First-principles data

(110)-cut slab of B1-ZnO (Fm-3m) with 7 cationic layers and vacuum on both sides, bare by r2SCAN+rVV10 (remark: not checked against measurements; it may have no barrier to the lower form; only metastable) → mean bond length in cation layer 1 (counted from the surface, mean of both faces) 2.073 Å, mean bond length in cation layer 2 (counted from the surface, mean of both faces) 2.105 Å, mean bond length in cation layer 3 (counted from the surface, mean of both faces) 2.134 Å, mean bond length in cation layer 4 (counted from the surface, mean of both faces) 2.125 Å
a free-standing (001) film of 6 cation layers cut from anatase (I41/amd) TiO2, bare by r2SCAN+rVV10 (remark: not checked against measurements) → mean bond length in cation layer 1 (counted from the surface, mean of both faces) 1.879 Å, mean bond length in cation layer 2 (counted from the surface, mean of both faces) 1.943 Å, mean bond length in cation layer 3 (counted from the surface, mean of both faces) 1.944 Å
unsupported (111) nanosheet comprising 10 cationic layers of orthorhombic Pca21-ZrO₂, polar axis c, with 1 × (OH⁻ added on the positive face and H⁺ added on the negative face) per 46 Å² cell by r2SCAN+rVV10 (remark: not checked against measurements) → mean bond length in cation layer 1 (counted from the polarization's positive face) 2.149 Å, mean bond length in cation layer 2 (counted from the polarization's positive face) 2.148 Å, mean bond length in cation layer 3 (counted from the polarization's positive face) 2.149 Å, mean bond length in cation layer 4 (counted from the polarization's positive face) 2.148 Å, mean bond length in cation layer 5 (counted from the polarization's positive face) 2.148 Å, mean bond length in cation layer 6 (counted from the polarization's positive face) 2.148 Å
t-HfO₂ (112) slab in vacuum (P42/nmc, 8 cation layers), indexed on a 3.6 × 3.6 × 5.2 Å cell, with 1 HF taken up on each face per 36 Å² cell by r2SCAN+rVV10 (remark: not checked against measurements; it may have no barrier to the lower form; only metastable) → mean bond length in cation layer 1 (counted from the surface, mean of both faces) 2.065 Å, mean bond length in cation layer 2 (counted from the surface, mean of both faces) 2.101 Å, mean bond length in cation layer 3 (counted from the surface, mean of both faces) 2.167 Å, mean bond length in cation layer 4 (counted from the surface, mean of both faces) 2.129 Å
a free-standing (001) film of 6 cation layers cut from tetragonal (P42/nmc) Hf0.5Zr0.5O2, indexed on a 3.6 × 3.6 × 5.2 Å cell, Hf and Zr in alternate planes, with 2 H2O taken up on each face per 26 Å² cell by r2SCAN+rVV10 (remark: not checked against measurements; it may have no barrier to the lower form; only metastable) → mean bond length in cation layer 1 (counted from the surface, mean of both faces) 2.123 Å, mean bond length in cation layer 2 (counted from the surface, mean of both faces) 2.121 Å, mean bond length in cation layer 3 (counted from the surface, mean of both faces) 2.127 Å
freestanding SnO₂ thin film with (100) surfaces and 4 cation layers derived from the orthorhombic α-PbO₂-type structure (Pbcn), indexed on a 4.7 × 5.7 × 5.2 Å cell, bare by r2SCAN+rVV10 (remark: not checked against measurements) → mean bond length in cation layer 1 (counted from the surface, mean of both faces) 2.022 Å, mean bond length in cation layer 2 (counted from the surface, mean of both faces) 2.060 Å
unsupported 8-cation-layer slab model of the (011̄2) surface of α-Al₂O₃ (corundum, R3̄c), indexed on a 4.8 × 4.8 × 13.0 Å cell, with 1 × (O replaced by NH) on each face per 24 Å² cell by r2SCAN+rVV10 (remark: not checked against measurements) → mean bond length in cation layer 1 (counted from the surface, mean of both faces) 1.867 Å, mean bond length in cation layer 2 (counted from the surface, mean of both faces) 1.914 Å, mean bond length in cation layer 3 (counted from the surface, mean of both faces) 1.892 Å, mean bond length in cation layer 4 (counted from the surface, mean of both faces) 1.899 Å
free-standing (110) film of 5 cation layers cut from zinc blende (F-43m) GaN, indexed on a 4.5 × 4.5 × 4.5 Å cell, bare by r2SCAN+rVV10 (remark: not checked against measurements) → mean bond length in cation layer 1 (counted from the surface, mean of both faces) 1.869 Å, mean bond length in cation layer 2 (counted from the surface, mean of both faces) 1.949 Å, mean bond length in cation layer 3 (counted from the surface, mean of both faces) 1.961 Å
unsupported (112̄0) nanosheet of 12 cation layers taken from the wurtzite polymorph of AlN (P6_3mc), bare by r2SCAN+rVV10 (remark: not checked against measurements) → mean bond length in cation layer 1 (counted from the surface, mean of both faces) 1.807 Å, mean bond length in cation layer 2 (counted from the surface, mean of both faces) 1.883 Å, mean bond length in cation layer 3 (counted from the surface, mean of both faces) 1.893 Å, mean bond length in cation layer 4 (counted from the surface, mean of both faces) 1.887 Å, mean bond length in cation layer 5 (counted from the surface, mean of both faces) 1.888 Å, mean bond length in cation layer 6 (counted from the surface, mean of both faces) 1.888 Å
free-standing (10-11) film of 4 cation layers cut from hexagonal (P-3m1) La2O3, indexed on a 3.9 × 3.9 × 6.1 Å cell, bare by r2SCAN+rVV10 (remark: not checked against measurements) → mean bond length in cation layer 1 (counted from the surface, mean of both faces) 2.357 Å, mean bond length in cation layer 2 (counted from the surface, mean of both faces) 2.442 Å